Computed values

With hybrid DFT (HSE06), we obtain for amorphous indium gallium magnesium oxide (In:Ga:Mg = 1:1:1 in atomic ratio) with interstitial hydrogen (EF at CBM, ½H2 as reference state, 154-atom structure no. 3) (remark: a learned potential made the glass; not checked against measurements) a formation energy of the energetically most favourable site, charge +1 of -0.65 eV and an E_form at the most stable site (q = -1, hydride only for q = -1) of 0.48 eV.
With hybrid DFT (HSE06), we obtain for interstitial H in amorphous Ga-Zn oxide (Ga:Zn = 5:1) (174-atom sample no. 7, Fermi level at the conduction band minimum, against ½H2) (remark: a learned potential made the glass; not checked against measurements) a formation energy of the energetically most favourable site, charge +1 of -0.11 eV.
Calculations on amorphous indium tungsten zinc oxide (In:W:Zn = 3:1:2 in atomic ratio) with interstitial hydrogen (EF at CBM, ½H2 as reference state, 155-atom structure no. 5) with DFT (r2SCAN) (remark: a learned potential made the glass; not checked against measurements) yield a formation energy of the energetically most favourable site, charge +1 of -0.76 eV and an E_form at the most stable site (q = -1, hydride only for q = -1) of 0.18 eV.
Calculations on interstitial H in amorphous Sn-Zn oxide (Sn:Zn = 1:1) (155-atom sample no. 2, Fermi level at the conduction band minimum, against ½H2) with HISS (remark: a learned potential made the glass; not checked against measurements; corrected for the glass's own relaxation) yield an E_form at the most stable site (q = -1, hydride only for q = -1) of 0.03 eV.
With HISS, we obtain for interstitial H in amorphous Sn-Zn oxide (Sn:Zn = 1:2) (154-atom sample no. 3, Fermi level at the conduction band minimum, against ½H2) (remark: a learned potential made the glass; not checked against measurements) a formation energy of the energetically most favourable site, charge +1 of -0.78 eV and an E_form at the most stable site (q = -1, hydride only for q = -1) of 0.08 eV.
With HSE06 (relaxed in HSE06), we obtain for interstitial hydrogen in amorphous indium tin oxide (In:Sn = 5:1) (EF at CBM, ½H2 as reference state, 155-atom structure no. 6) (remark: a learned potential made the glass; not checked against measurements) a formation energy of the energetically most favourable site, charge +1 of -1.70 eV and an E_form at the most stable site (q = -1, hydride only for q = -1) of 1.31 eV.
With HISS, we obtain for interstitial H in amorphous In-Sn-Zn oxide (In:Sn:Zn = 1:1:1) (mean over samples, Fermi level at the conduction band minimum, against ½H2) (remark: a learned potential made the glass; not checked against measurements) a formation energy of the energetically most favourable site, charge +1 of -1.27 eV and an E_form at the most stable site (q = -1, hydride only for q = -1) of 0.54 eV.
With HISS, we obtain for amorphous indium tin zinc oxide (In:Sn:Zn = 4:1:1 in atomic ratio) with interstitial hydrogen (EF at CBM, ½H2 as reference state, 150-atom structure no. 6) (remark: a learned potential made the glass; not checked against measurements) a formation energy of the energetically most favourable site, charge +1 of -1.39 eV, an E_form at the most stable site (q = -1, hydride only for q = -1) of 0.97 eV and a formation energy of a hydroxyl with two nearby trapped electrons at the most stable site in charge state -1 of 0.09 eV.
With HISS, we obtain for amorphous indium gallium zinc oxide (In:Ga:Zn = 1:1:2 in atomic ratio) with interstitial hydrogen (EF at CBM, ½H2 as reference state, 162-atom structure no. 1) (remark: a learned potential made the glass; not checked against measurements) a formation energy of the energetically most favourable site, charge +1 of -0.96 eV.
With HISS, we obtain for amorphous indium gallium zinc oxide (In:Ga:Zn = 3:1:1 in atomic ratio) with interstitial hydrogen (EF at CBM, ½H2 as reference state, 168-atom structure no. 2) (remark: a learned potential made the glass; not checked against measurements) an E_form at the most stable site (q = -1, hydride only for q = -1) of 0.25 eV.
With DD-PBE0, we obtain for interstitial hydrogen in amorphous indium silicon oxide (In:Si = 5:1) (EF at CBM, ½H2 as reference state, 155-atom structure no. 3) (remark: a learned potential made the glass; not checked against measurements) a formation energy of the energetically most favourable site, charge +1 of -0.95 eV and an E_form at the most stable site (q = -1, hydride only for q = -1) of -0.14 eV.
Calculations on interstitial hydrogen in amorphous indium hafnium oxide (In:Hf = 5:1) (EF at CBM, ½H2 as reference state, 155-atom structure no. 3) with DD-PBE0 (remark: a learned potential made the glass; not checked against measurements) yield a formation energy of the energetically most favourable site, charge +1 of -0.65 eV and an E_form at the most stable site (q = -1, hydride only for q = -1) of 0.48 eV.
With HSE06 (relaxed in HSE06), we obtain for H interstitial defect in a low-density amorphous InGaZnO4 network (5.24 g cm⁻³) (EF at CBM, ½H2 as reference state, 168-atom structure no. 6) (remark: a learned potential made the glass; not checked against measurements; includes a lasting rearrangement of the glass) a formation energy of a hydroxyl with two nearby trapped electrons at the most stable site in charge state -1 of -0.31 eV.
With hybrid DFT (HSE06), we obtain for interstitial H in amorphous In-W oxide (In:W = 14:1) (156-atom sample no. 6, Fermi level at the conduction band minimum, against ½H2) (remark: a learned potential made the glass; not checked against measurements) a formation energy of the energetically most favourable site, charge +1 of -1.58 eV, an E_form at the most stable site (q = -1, hydride only for q = -1) of 0.95 eV and a formation energy of a hydroxyl with two nearby trapped electrons at the most stable site in charge state -1 of 0.42 eV.
With hybrid DFT (HSE06), we obtain for interstitial hydrogen in amorphous indium germanium oxide (In:Ge = 5:1) (EF at CBM, ½H2 as reference state, 155-atom structure no. 5) (remark: a learned potential made the glass; not checked against measurements) a formation energy of the energetically most favourable site, charge +1 of -1.46 eV and an E_form at the most stable site (q = -1, hydride only for q = -1) of 0.92 eV.